First-principles data

[PBE0-D3(BJ)/SMD//B3LYP-D4] H3PO4-facilitated rupture of the Si–N linkage SiF2-NH by H2O in a cyclic SiF2NH(SiH2NH)2 cluster model of silicon nitride under aqueous conditions, explicit solvation by 3 further H2O, 1 mol dm⁻³ etchant, by an associative mechanism (remark: this method missed its lab check; the vibrations don't confirm a saddle): G_rel of the 1st TS (forming Si–O bond, 25 °C, zero at separated reactants) = 44.6 kJ mol⁻¹
[r2SCAN+rVV10] (001)-oriented polar orthorhombic Hf0.5Zr0.5O2 (space group Pca2_1) between short-circuited oxygen-terminated RuO2(100) electrodes, 6 cation planes thick, ordered alloy, rutile RuO2 strained to fit the film, abrupt single-domain model, polarization counted from cubic fluorite (remark: not checked against measurements): minimum in-plane principal strain applied to the electrode to match the film (positive for tension) = -4.0 %, first principal strain ε1 of the electrode lattice-matched to the film (tension positive) = -1.3 %
[HSE06] diamond cubic Si, substitutional Se paired with substitutional Se, charge +1, spin 1/2, about D3d symmetry, nucleus: Si with 4 Si at 2.35 to 2.36 Å, 5.86 Å from the atom with the most spin, mean of 12 alike (remark: probably depends on the cell's size; sensitive to the k-mesh; the isotropic part lacks core polarization): ²⁹Si isotropic hyperfine coupling constant = -10.3 MHz, silicon-29 dipolar hyperfine coupling constant (A∥ − A_iso)/2 = -0.36 MHz
[r2SCAN+rVV10] Si3N4(10-10) (β phase, clean surface + 0.8 adsorbed HBr per nm²), 1.32 nm^2 surface supercell (remark: a rebuilt layer, which a real surface needn't reach): q_H from Bader charge analysis, averaged over added H with 1 N in the first coordination shell = 0.45 e, d_H-N (avg.), added H bound to 1 N = 1.017 Å
[r2SCAN+rVV10] O/Ag(111) with 10.4 O atoms nm⁻² adsorbed on the originally clean surface, removal of one surface atom as Ag(g), 0.86 nm^2 surface supercell (remark: not checked against measurements; a rebuilt layer, which a real surface needn't reach; an upper bound): energy cost of removal at the easiest site found, with any ligands abstracted from the surface = 3.47 eV
[PBEsol ΔSCF on r2SCAN+rVV10 geometries] bare (111)-oriented copper surface, N atom (bonded to 2 H and N, and to Cu of the surface) of intact adsorbed tBuNHNH2, adsorbed at an areal density of 1.14/nm² (remark: its lab check passed, but had no case like this): N 1s binding energy (referenced to the Fermi level, calibrated to one measured line) = 400.78 eV
[HSE06] an N vacancy with added H near the interface of Si3N4 on Si(001), 3.7 Å into the amorphous Si3N4 from interface 1 (remark: one site in one model; one charge is only metastable; this method missed its lab check): (0/-1) charge transition level above the Si VBM = 2.47 eV
[r2SCAN+rVV10] shorted capacitor with a tetragonal BaTiO3 (001) ferroelectric layer (P4mm) on SrRuO3(001) with SrO termination and under Ag(001), 17 cation planes thick, ending in TiO2, cubic perovskite SrRuO3 and fcc Ag strained to fit the film, abrupt single-domain model, polarized away from the top interface, at the interface that the polarization points toward (remark: not checked against measurements): N_contacts/A for Ti(film)–Sr(electrode) = 25.4 per nm², shortest Ti(film)–Sr(electrode) distance = 3.41 Å, avg. contact length, film Ti to electrode Sr = 3.41 Å, N_contacts/A for Ba(film)–Sr(electrode) = 6.4 per nm², shortest Ba(film)–Sr(electrode) distance = 4.01 Å, avg. contact length, film Ba to electrode Sr = 4.01 Å